Within ωB97M-V/C-PCM//B3LYP-D4, the Si-O acid hydrolysis step in wet etching of Ti silicate with aqueous H3O⁺ (cluster model SiF3-OTi(OH)3) (microsolvated by 3 extra waters, 1 mol/L etchant, associative route) (remark: this method missed its lab check; the change with temperature is unreliable; the metal has fewer neighbors than in many solids, so may react far more easily than its film; the metal may hold too few waters; forms with a further bridge, which can be much lower, were left out) is found to have a log10 of the per-bond transition state theory rate in s⁻¹ at 80 °C in 1 M etchant of 6.2 and a log10 of the per-bond transition state theory rate in s⁻¹ at 160 °C in 1 M etchant of 5.6.
Within LC-ωPBE-D3(BJ)/SMD//B3LYP-D4, H3PO4-mediated Si–N bond breaking with H3O⁺ participation in the Si(NHSiH3)(NH2)2-NH2 cluster model of SiN_x in aqueous media (3 additional explicit water molecules, 1 M preassociated etchant, associative pathway) (remark: this method missed its lab check; the change with temperature is unreliable; ωB97M-V's Si-N barriers are far below those from measured etch rates) is found to have a log10 k (Eyring, per bond, k in s⁻¹, 80 °C, 1 M preassociated etchant) of 6.5 and a log10 k (Eyring, per bond, k in s⁻¹, 160 °C, 1 M preassociated etchant) of 7.9.
the aqueous cleavage of the Zn-O bond of Zn(OH)(H2O)2-OZn(OH)(H2O)2 (a cluster model of an oxide of In, Ga, Zn or Sn, such as IGZO or ITO) by acetic acid (pathway with the entering group first bound to the metal, at 1 M etchant with 3 more explicit waters) was studied in LC-ωPBE-D3(BJ)/SMD//B3LYP-D4 (remark: this method missed its lab check; the change with temperature is unreliable; the metal has fewer neighbors than in many solids, so may react far more easily than its film; the metal may hold too few waters; ωB97M-V's barriers on metals are below measured ones; forms with a further bridge, which can be much lower, were left out), where its log10 of the per-bond transition state theory rate in s⁻¹ at 80 °C in 1 M etchant equals 8.4.
Within LC-ωPBE-D3(BJ)/SMD//B3LYP-D4, the aqueous cleavage of the Sn-O bond of Sn(OH)3-OIn(OH)2(H2O) (a cluster model of an oxide of In, Ga, Zn or Sn, such as IGZO or ITO) by F⁻ (3 further explicit waters, etchant at 1 mol/L, a path on which the metal first binds the new group) (remark: this method missed its lab check; the change with temperature is unreliable; the metal has fewer neighbors than in many solids, so may react far more easily than its film; the metal may hold too few waters; ωB97M-V's barriers on metals are below measured ones; forms with a further bridge, which can be much lower, were left out) is found to have a log10 of the per-bond transition state theory rate in s⁻¹ at 80 °C in 1 M etchant of 4.6.
Within ωB97M-V/C-PCM//B3LYP-D4, H2O2-induced Ge–Ge bond oxidation in a Ge(GeH3)3-GeH3 cluster modeling elemental Ge under aqueous conditions (oxidation in a single elementary step, 1 molar etchant, 3 more waters included explicitly) (remark: this method missed its lab check; ωB97M-V's barriers for Ge and SiGe are far above those from measured etch rates) is found to have a log10 of the per-bond transition state theory rate in s⁻¹ at 25 °C in 1 M etchant of -18.7.
Within PBE0-D3(BJ)/SMD//B3LYP-D4, neutral Si–O bond hydrolysis in SiF3–OSi(OH)3 (SiO2 cluster model) in water (associative route in pure H₂O, 2 explicit waters in addition to the reactants) (remark: this method missed its lab check; the change with temperature is unreliable) is found to have a lg(k/s⁻¹) per bond from Eyring theory in pure H2O at 80 °C of 6.2 and a lg(k/s⁻¹) per bond from Eyring theory in pure H2O at 160 °C of 5.7.
Within ωB97M-V/C-PCM//B3LYP-D4, the breaking of the Ti-O bond by H3PO4(aq) in titanium silicate modeled as the cluster TiF3-OSi(OH)3 (pathway with the entering group first bound to the metal, at 1 M etchant with 3 more explicit waters) (remark: this method missed its lab check; the change with temperature is unreliable; the metal has fewer neighbors than in many solids, so may react far more easily than its film; the metal may hold too few waters; ωB97M-V's barriers on metals are below measured ones; forms with a further bridge, which can be much lower, were left out) is found to have a log10 of the per-bond transition state theory rate in s⁻¹ at 80 °C in 1 M etchant of 4.2 and a log10 of the per-bond transition state theory rate in s⁻¹ at 160 °C in 1 M etchant of 5.7.
Ge–Si bond cleavage in Ge(OH)F2-SiH3 (a cluster model of SiGe) by F⁻ in aqueous solution (microsolvated by 3 extra waters, 1 mol/L etchant, associative route) was studied in LC-ωPBE-D3(BJ)/SMD//B3LYP-D4 (remark: this method missed its lab check; the change with temperature is unreliable; ωB97M-V's barriers for Ge and SiGe are far above those from measured etch rates), where its log10 of the per-bond transition state theory rate in s⁻¹ at 80 °C in 1 M etchant equals -13.5.
the wet-etch step in which aqueous NH2OH, reacting through its O, breaks the Hf-O bond of Hf(OH)3-OHf(OH)3 (cluster model for HfO2) (pathway with the entering group first bound to the metal, at 1 M etchant with 3 more explicit waters) was studied in PBE0-D3(BJ)/SMD//B3LYP-D4 (remark: this method missed its lab check; the change with temperature is unreliable; the metal has fewer neighbors than in many solids, so may react far more easily than its film; the metal may hold too few waters; ωB97M-V's barriers on metals are below measured ones; forms with a further bridge, which can be much lower, were left out), where its log10 of the per-bond transition state theory rate in s⁻¹ at 80 °C in 1 M etchant equals 5.9.
the aqueous cleavage of the Si-N bond of SiF3-N(CH3)SiH3 (a cluster model of SiCN) by water (3 further explicit waters, in pure water, associative path) was studied in r²SCAN-D4/SMD//B3LYP-D4 (remark: this method missed its lab check; the change with temperature is unreliable; ωB97M-V's Si-N barriers are far below those from measured etch rates), where its lg(k/s⁻¹) per bond from Eyring theory in pure H2O at 80 °C equals 6.0 and its lg(k/s⁻¹) per bond from Eyring theory in pure H2O at 160 °C equals 5.8.
the aqueous Si-O bond cleavage of Si(OH)F2-OH by HF plus HCl (3 additional explicit water molecules, 1 M preassociated etchant, associative pathway) was studied in ωB97M-V/C-PCM//B3LYP-D4 (remark: this method missed its lab check; the change with temperature is unreliable), where its log10 k (Eyring, per bond, k in s⁻¹, 80 °C, 1 M preassociated etchant) equals 4.6.
Within PBE0-D3(BJ)/SMD//B3LYP-D4, the aqueous cleavage of the Si-Si bond of Si(SiH3)(OH)2-SiH3 (a cluster model of silicon) by HF2⁻ (2 further explicit waters, etchant at 1 mol/L, associative path) (remark: this method missed its lab check; the change with temperature is unreliable) is found to have a log10 of the per-bond transition state theory rate in s⁻¹ at 80 °C in 1 M etchant of 3.0.